{"compound": "hexagonal SrPdSb", "space_group": "#194", "method": "PBEsol", "enthalpy of formation [eV atom⁻¹]": -0.9}
{"compound": "cubic YbPd₂", "space_group": "#227", "method": "r2SCAN", "remark": "doubtful: two programs disagree under PBEsol", "enthalpy of formation [eV atom⁻¹]": -0.9}
{"compound": "rhombohedral W₂CoNiSi₂", "space_group": "#166", "method": "r2SCAN", "enthalpy of formation [eV atom⁻¹]": 0.2}
{"compound": "La2CoLiC", "space_group": "P4/mmm", "method": "r2SCAN+rVV10", "enthalpy of formation [eV atom⁻¹]": -0.1}
{"compound": "tetragonal ScAu₄As₂", "space_group": "#136", "method": "MACE-MPA-0 (machine-learned potential)", "enthalpy of formation [eV atom⁻¹]": -0.2}
{"compound": "trigonal ordered ZnS₀.₅Se₀.₂₅Te₀.₂₅", "space_group": "#156", "method": "LDA", "enthalpy of formation [eV atom⁻¹]": -0.7}
{"compound": "orthorhombic Co₂NiCuAl₄", "space_group": "#38", "method": "LDA", "remark": "doubtful: it includes the strain energy of another functional's geometry", "enthalpy of formation [eV atom⁻¹]": -0.6}
{"compound": "tetragonal HgTa₂O₆", "space_group": "#136", "method": "MACE-MPA-0 (machine-learned potential)", "enthalpy of formation [eV atom⁻¹]": -2.4}
{"compound": "Hf5Bi4", "space_group": "I4/m", "method": "PBEsol", "enthalpy of formation [eV atom⁻¹]": -0.2}
{"compound": "InGa4P4Sb", "space_group": "Cm", "method": "PBEsol", "enthalpy of formation [eV atom⁻¹]": -0.3}
{"compound": "YbSb2O4I", "space_group": "P4/mmm", "method": "optPBE-vdW", "enthalpy of formation [eV atom⁻¹]": -1.9}
{"compound": "Ga6P2AsSb3", "space_group": "P3m1", "method": "LDA", "enthalpy of formation [eV atom⁻¹]": -0.2}
{"compound": "orthorhombic Ni₄InSn₂Sb", "space_group": "#25", "method": "r2SCAN", "enthalpy of formation [eV atom⁻¹]": -0.1}
{"compound": "monoclinic Fe₅Ge₂", "space_group": "#12", "system": "FM ordering", "method": "r2SCAN", "enthalpy of formation [eV atom⁻¹]": 0.0}
{"compound": "ZrW2S8", "space_group": "P-3m1", "method": "MS1", "remark": "doubtful: it includes the strain energy of another functional's geometry", "enthalpy of formation [eV atom⁻¹]": -0.4}
{"compound": "Zr3S3Se2Te", "space_group": "P3m1", "method": "optB88-vdW", "remark": "doubtful: it includes the strain energy of another functional's geometry", "enthalpy of formation [eV atom⁻¹]": -1.6}
{"compound": "cubic Cr₆InP", "space_group": "#200", "method": "AM05", "remark": "doubtful: it includes the strain energy of another functional's geometry", "enthalpy of formation [eV atom⁻¹]": 0.0}
{"compound": "trigonal ordered PbI₁.₅Br₀.₅", "space_group": "#164", "method": "HSE06", "enthalpy of formation [eV atom⁻¹]": -0.6}
{"compound": "tetragonal ordered Hf₀.₅Ti₀.₅VPd₆", "space_group": "#139", "method": "PBEsol", "enthalpy of formation [eV atom⁻¹]": -0.5}
{"compound": "MnPt3O8", "space_group": "R-3m", "method": "r2SCAN+rVV10", "enthalpy of formation [eV atom⁻¹]": -0.9}
{"compound": "orthorhombic SnGaH₅", "space_group": "#71", "method": "SevenNet-l3i5 (machine-learned potential)", "enthalpy of formation [eV atom⁻¹]": 0.3}
{"compound": "monoclinic YSc₄GaN₆", "space_group": "#10", "method": "PBEsol", "enthalpy of formation [eV atom⁻¹]": -1.7}
{"compound": "Li9Zn2", "space_group": "C2/m", "method": "HSE06", "remark": "doubtful: it includes the strain energy of another functional's geometry", "enthalpy of formation [eV atom⁻¹]": -0.1}
{"compound": "orthorhombic Ag₂HgGeO₄", "space_group": "#40", "method": "vdW-DF-cx", "remark": "doubtful: it includes the strain energy of another functional's geometry", "enthalpy of formation [eV atom⁻¹]": -0.7}